First-principles data

Formula	Symmetry	Case	Functional	Remark	Result
Ta2O5	Cmmm	-1% (010) biaxial strain	PET-MAD-S 1.6 (machine-learned potential)	-	ΔE vs. the undeformed cell 4.412 meV/atom; average of the two in-plane principal stresses (tension taken as positive) -5.216 GPa
wurtzite AlN	P63mc	+0.75% shear strain between [0001] and [1-100]	GGA-PBEsol	-	ΔE vs. the undeformed cell 0.202 meV/atom; σ_shear 0.837 GPa
Sn2HfGeSi2N8	Pm	+1.6% biaxial strain in the (001) plane, other dimensions held	LDA	-	ΔE vs. the undeformed cell 6.741 meV/atom; average of the two in-plane principal stresses (tension taken as positive) 4.983 GPa
Si	I-43m	+2.4% axial strain in the [001] direction	SevenNet-l3i5 (machine-learned potential)	-	ΔE vs. the undeformed cell 3.758 meV/atom; uniaxial stress σ (positive in tension) 2.243 GPa
SiGe9	Imm2	-1% biaxial strain in the (100) plane	SevenNet-l3i5 (machine-learned potential)	-	ΔE vs. the undeformed cell 1.676 meV/atom; average of the two in-plane principal stresses (tension taken as positive) -1.152 GPa
SnPbO2	P4/nmm	+0.8% (001) biaxial strain	PBE+D3(BJ)	-	ΔE vs. the undeformed cell 0.897 meV/atom; average of the two in-plane principal stresses (tension taken as positive) 1.042 GPa
Ga4CaO7	C2/c	-1% axial strain in the [001] direction	GFN1-xTB (tight binding)	-	ΔE vs. the undeformed cell 0.462 meV/atom; uniaxial stress σ (positive in tension) -1.107 GPa
Sc2InN3	C2/m	+2.4% biaxial strain in the (001) plane	PET-MAD-S 1.6 (machine-learned potential)	-	ΔE vs. the undeformed cell 14.63 meV/atom; average of the two in-plane principal stresses (tension taken as positive) 7.822 GPa
VSeTe	-	sheet, +0.75% uniaxial strain in its plane, at right angles to a shortest lattice vector	SevenNet-l3i5 (machine-learned potential)	-	ΔE vs. the undeformed cell 0.299 meV/atom; uniaxial stress as force per unit width (positive for tension) 0.373 N/m
beta-NaFeO2-type ZnGeN2	-	ε = +3% along [010], all other strain components zero	CHGNet 0.3.0 (machine-learned potential)	-	ΔE vs. the undeformed cell 6.876 meV/atom; uniaxial stress σ (positive in tension) 5.899 GPa
WNb3O8	Cmmm	+1.5% biaxial strain in (100), no Poisson relaxation	CHGNet 0.3.0 (machine-learned potential)	doubtful: it relaxed to a cell whose proportions differ from the given one's by over 8%	ΔE vs. the undeformed cell 6.592 meV/atom; average of the two in-plane principal stresses (tension taken as positive) 5.423 GPa
NbTaSc2O8	P2	shear strain of +4.5% between the [010] and [100] directions	GGA-PBE	-	ΔE vs. the undeformed cell 4.566 meV/atom; σ_shear 2.742 GPa
Co4WNb	F-43m	-1.5% axial strain in the [110] direction	MACE-MPA-0 (machine-learned potential)	-	ΔE vs. the undeformed cell 2.077 meV/atom; uniaxial stress σ (positive in tension) -3.605 GPa
In2PAs	I-42d	+1.6% (100) biaxial strain	GGA-PBEsol	-	ΔE vs. the undeformed cell 3.219 meV/atom; average of the two in-plane principal stresses (tension taken as positive) 1.196 GPa
SnGeS3Se	P1	-1.5% (001) biaxial strain	rSCAN	-	ΔE vs. the undeformed cell 0.474 meV/atom; average of the two in-plane principal stresses (tension taken as positive) -0.164 GPa
ZnNa2Ge	Cmcm	shear strain of +3.6% between the [010] and [100] directions	revPBE	-	ΔE vs. the undeformed cell 0.999 meV/atom; σ_shear 0.354 GPa